{"compound": "anatase TiO2:In,Li (1 In replacing Ti, 1 interstitial Li, 16-formula-unit cell)", "system": "lowest arrangement found, stress-free, space group Pm", "method": "r2SCAN+rVV10", "remark": "not checked against measurements", "shortest lattice constant [Å]": 3.800, "middle lattice constant [Å]": 3.815, "longest lattice constant [Å]": 9.573, "volume per formula unit [Å³]": 34.70, "largest displacement from an ideal site [Å]": 0.30}
{"compound": "RbNbO3 crystallizing in the ilmenite structure type", "system": "stress-free, space group R-3", "method": "r2SCAN+rVV10", "remark": "not checked against measurements; the ilmenite-type cell's phonons weren't tested", "shortest lattice constant [Å]": 5.485, "middle lattice constant [Å]": 5.485, "longest lattice constant [Å]": 18.462, "volume per formula unit [Å³]": 80.17, "largest displacement from an ideal site [Å]": 0.40}
{"compound": "anatase TiO2 with 1 S for O in 16 formula units", "system": "stress-free, space group P1", "method": "r2SCAN+rVV10", "remark": "not checked against measurements", "shortest lattice constant [Å]": 3.776, "middle lattice constant [Å]": 3.815, "longest lattice constant [Å]": 9.593, "volume per formula unit [Å³]": 34.55, "largest displacement from an ideal site [Å]": 0.77}